Calculated properties

The band of the Si-O stretch of OH bonded to Si (mixed with the motion of the slab's own bonds; the higher in wavenumber of 2 such; one mode per cell) at the reacting site before the step O-HfCl3* + O → O-HfOCl2* + Cl (earlier: HfCl4 binds at O-H and loses Cl as HCl) on α-cristobalite SiO2(101) surface with 4.9 single silanol groups per nm² (lateral cell size 1.6 nm²) was studied in rev-vdW-DF2 (remark: not checked against measurements), where its infrared intensity (per cell, field normal to the surface) equals 0.2 km/mol.
The band of the bend of OH bonded to Si (mixed with the Si-O stretch of OH bonded to Si; 2 modes per cell) at the reacting site before the step O-H* + Hf(NEtMe)4 → O-Hf(NEtMe)3* + HNEtMe on Si(100)-(2×1):H,OH (one of each per dimer, OH at the same end of every dimer in a row) (lateral cell size 1.2 nm²) was studied in DFT (PBEsol) (remark: not checked against measurements; rough, from few k-points), where its infrared intensity (per cell, summed over both in-plane directions) equals 220 km/mol.
Within r2SCAN+rVV10, the band of the antisymmetric deformation of CH3 bonded to C (2 modes per cell) at the reacting site after the step O-H* + Ru(EtCp)(dmpd) → O-Ru(EtCp)* + Hdmpd (dmpd = 2,4-dimethylpentadienyl) on hydroxylated monoclinic HfO2(-111), with 2.3 terminal OH and 2.3 bridging OH per nm² (1.3 nm² cell) (remark: not checked against measurements; the product may have lower forms) is found to have an infrared intensity (per cell, field normal to the surface) of 4.2 km/mol.
The band of the Mo-O stretch of O bonded to Mo (one mode per cell) at the reacting site after the step MoO2Cl2 → MoO2Cl* + Cl* on Ru(0001), with a quarter layer of O in hcp hollows (2×2) (1.0 nm² cell) was studied in DFT (PBEsol) (remark: not checked against measurements; the product may have lower forms), where its infrared intensity (per cell, field normal to the surface) equals 100 km/mol.